{"compound": "Ru_5 on NH-terminated TiN(111), NH filling every site of the next N layer", "system": "lowest-energy isomer identified, without surface reaction", "method": "RPBE", "remark": "the same calculation in r2SCAN+rVV10 missed its lab check; the intact adatom is only metastable; a much lower form may have been missed; rests on an intact structure that is metastable against reacting with the surface; an idealized termination", "binding energy per atom against isolated adatoms (positive if bound) [eV]": 0.81, "energy to detach one atom as an isolated adatom [eV]": 1.38}
{"compound": "supported Ti_6 cluster on bare c-TaN(100) with a distorted substrate", "system": "lowest-energy isomer identified, without surface reaction", "method": "RPBE", "remark": "the same calculation in r2SCAN+rVV10 missed its lab check; the intact adatom is only metastable; a larger cell may hold a lower, longer shape; rests on an intact structure that is metastable against reacting with the surface; a soft, vacancy-free slab, unlike the real crystal", "binding energy per atom against isolated adatoms (positive if bound) [eV]": 0.74}
{"compound": "cluster of 2 Mn atoms on freestanding single-layer MoS2 with one S vacancy per 16 top-layer S sites", "system": "lowest-energy isomer identified, without surface reaction", "method": "rev-vdW-DF2", "remark": "the same calculation in r2SCAN+rVV10 missed its lab check; each separated part has a vacancy of its own; the flat form isn't level", "binding energy per atom against isolated adatoms (positive if bound) [eV]": -0.88, "energy to detach one atom as an isolated adatom [eV]": -1.76}
{"compound": "2-atom Ti nanocluster on the Si(100)-(2×1) surface whose dimer atoms are each terminated by one H", "system": "most stable structure found, including reactions with the surface", "method": "DFT-PBEsol", "remark": "the same calculation in r2SCAN+rVV10 missed its lab check; an atom lies within the surface; it reacts with the surface, and a lower structure may well be missing", "binding energy per atom against isolated adatoms (positive if bound) [eV]": 0.32}
{"compound": "supported Mg_3 cluster on 1L SnS2 (1T polytype)", "system": "most stable structure found, including reactions with the surface", "method": "r2SCAN+rVV10", "remark": "this method missed its lab check; it reacts with the surface, and a lower structure may well be missing", "binding energy per atom against isolated adatoms (positive if bound) [eV]": 0.73, "energy per atom relative to the bulk metal [eV]": -1.27, "binding energy per atom against free atoms (positive if bound) [eV]": 3.08}
{"compound": "5-atom bismuth cluster on the bare (0001) face of β-Si3N4", "system": "lowest-energy isomer identified, without surface reaction", "method": "rev-vdW-DF2", "remark": "the same calculation in r2SCAN+rVV10 missed its lab check; the surface is metastable, as it has a lower form", "binding energy per atom against isolated adatoms (positive if bound) [eV]": 0.62, "energy to detach one atom as an isolated adatom [eV]": 0.10, "binding energy per atom against free atoms (positive if bound) [eV]": 3.67, "energy to split into adsorbed clusters of 3 and 2 atoms [eV]": -0.16}
{"compound": "Ta_5 cluster on 1L-MoTe2", "system": "lowest-energy isomer identified, without surface reaction", "method": "r2SCAN+rVV10", "remark": "this method missed its lab check; rests on an intact structure that is metastable against reacting with the surface; the program warned about an electronic state", "binding energy per atom against isolated adatoms (positive if bound) [eV]": 2.80, "energy to detach one atom as an isolated adatom [eV]": 4.06}
{"compound": "Ti_3 cluster on the bare TiSi2(001) surface of the C54 phase", "system": "most stable structure found, including reactions with the surface", "method": "DFT-PBEsol", "remark": "the same calculation in r2SCAN+rVV10 missed its lab check; may include a change of the surface itself; it reacts with the surface, and a lower structure may well be missing; the thin slab distorts; the surface is metastable, as it has a lower form", "binding energy per atom against isolated adatoms (positive if bound) [eV]": -1.58, "energy per atom relative to the bulk metal [eV]": 0.01, "binding energy per atom against free atoms (positive if bound) [eV]": 5.81}
{"compound": "a 5-atom Co cluster on bare RuAl(110)", "system": "lowest form found, unreacted with the surface", "method": "DFT-PBEsol", "remark": "the same calculation in r2SCAN+rVV10 missed its lab check", "binding energy per atom against isolated adatoms (positive if bound) [eV]": 0.32, "energy per atom relative to the bulk metal [eV]": 0.78, "binding energy per atom against free atoms (positive if bound) [eV]": 5.04, "energy to split into adsorbed clusters of 3 and 2 atoms [eV]": 1.24}
{"compound": "Cu_2 on bare Ge(100)-p(2×2) with tilted (buckled) dimers", "system": "lowest-energy isomer identified, without surface reaction", "method": "r2SCAN+rVV10", "remark": "this method missed its lab check; an atom lies within the surface; the lowest form lies wholly beneath the top layer", "binding energy per atom against isolated adatoms (positive if bound) [eV]": -0.01, "energy to detach one atom as an isolated adatom [eV]": -0.03}
{"compound": "a 6-atom Re cluster on bare ZrN(100)", "system": "lowest form found, unreacted with the surface", "method": "DFT-PBEsol", "remark": "the same calculation in r2SCAN+rVV10 missed its lab check", "binding energy per atom against isolated adatoms (positive if bound) [eV]": 1.86, "energy to detach one atom as an isolated adatom [eV]": 1.69, "energy per atom relative to the bulk metal [eV]": 2.11, "binding energy per atom against free atoms (positive if bound) [eV]": 6.68, "energy to split into adsorbed clusters of 4 and 2 atoms [eV]": 2.68, "energy to split into adsorbed clusters of 3 and 3 atoms [eV]": 3.98}
{"compound": "4-atom Bi cluster on H-terminated Ru(0001), H in fcc sites at full monolayer coverage", "system": "lowest-energy isomer identified, without surface reaction", "method": "r2SCAN+rVV10", "remark": "this method missed its lab check; includes the adatoms' reaction with the surface's H", "binding energy per atom against isolated adatoms (positive if bound) [eV]": -0.17, "energy to detach one atom as an isolated adatom [eV]": -0.39}
{"compound": "Mg_6/hydroxylated α-Al2O3(0001) with 15.3 μ-OH per nm²", "system": "lowest-energy isomer identified, without surface reaction", "method": "DFT-PBEsol", "remark": "the same calculation in r2SCAN+rVV10 missed its lab check", "binding energy per atom against isolated adatoms (positive if bound) [eV]": 0.38, "energy to detach one atom as an isolated adatom [eV]": 0.10, "energy per atom relative to the bulk metal [eV]": 0.92, "binding energy per atom against free atoms (positive if bound) [eV]": 0.80, "energy to split into adsorbed clusters of 4 and 2 atoms [eV]": 0.52, "energy to split into adsorbed clusters of 3 and 3 atoms [eV]": 0.41}
{"compound": "a 3-atom Sb cluster on Co(0001)", "system": "lowest form found, unreacted with the surface", "method": "RPBE", "remark": "the same calculation in r2SCAN+rVV10 missed its lab check; a larger cell may hold a lower, longer shape", "binding energy per atom against isolated adatoms (positive if bound) [eV]": 0.12, "energy to detach one atom as an isolated adatom [eV]": 0.14, "binding energy per atom against free atoms (positive if bound) [eV]": 3.38}
{"compound": "a 5-atom W cluster on graphene", "system": "lowest form found, unreacted with the surface", "method": "DFT-PBEsol", "remark": "the same calculation in r2SCAN+rVV10 missed its lab check", "binding energy per atom against isolated adatoms (positive if bound) [eV]": 4.28, "energy to detach one atom as an isolated adatom [eV]": 5.55, "energy per atom relative to the bulk metal [eV]": 3.83, "binding energy per atom against free atoms (positive if bound) [eV]": 5.31, "energy to split into adsorbed clusters of 3 and 2 atoms [eV]": 6.83}
{"compound": "Ag_2 cluster on 1L-MoSe2", "system": "lowest-energy isomer identified, without surface reaction", "method": "HSE06+D3(BJ)//r2SCAN+rVV10", "remark": "the same calculation in r2SCAN+rVV10 missed its lab check", "binding energy per atom against isolated adatoms (positive if bound) [eV]": 0.49, "energy to detach one atom as an isolated adatom [eV]": 0.98, "binding energy per atom against free atoms (positive if bound) [eV]": 1.36}